When an O vacancy near the interface of HfO2 on GaAs(110) (4.2 Å into the amorphous HfO2 from interface 1, the upper (110) face of GaAs against HfO2, at a site bonded to 4 Hf) is calculated with HSE06 hybrid DFT (remark: one site in one model; one charge is only metastable; the glass itself may hold the carrier; the defect moves or rebonds away from this site; includes a wider rearrangement of the stack; a lower structure may be missing; this method missed its lab check), the +2/0 trap level above the GaAs valence band edge is 1.39 eV, the depth of the (+2/0) level below the GaAs conduction band minimum is -0.14 eV, the ε(+2/0) − E_VBM, a-HfO2 is 4.82 eV and the depth of the (+2/0) defect level below the conduction band edge of amorphous HfO2 is 0.73 eV. When a missing As atom with added O near the Al2O3-on-Ga-terminated-GaAs(001) interface (1.7 Å into the GaAs from interface 1, the upper cation-terminated (001) face of GaAs against Al2O3) is calculated with r2SCAN meta-GGA (remark: one site in one model; the same calculation in HSE06 missed its lab check), the +1/-1 trap level above the GaAs valence band edge is 0.71 eV. We ran HSE06 hybrid DFT on an As vacancy near the interface of pseudomorphic Al0.25Ga0.75As on GaAs(001) (9.2 Å into the GaAs from interface 1, at a site bonded to 4 Ga) (remark: one site in one model; the defect moves or rebonds away from this site; not converged with the cell's size; this method missed its lab check) and found that its -1/-3 trap level above the GaAs valence band edge is 0.95 eV, its depth of the (-1/-3) level below the GaAs conduction band minimum is 0.30 eV, its -1/-3 trap level above the Al0.25Ga0.75As valence band edge is 1.09 eV and its depth of the (-1/-3) level below the Al0.25Ga0.75As conduction band minimum is 0.48 eV.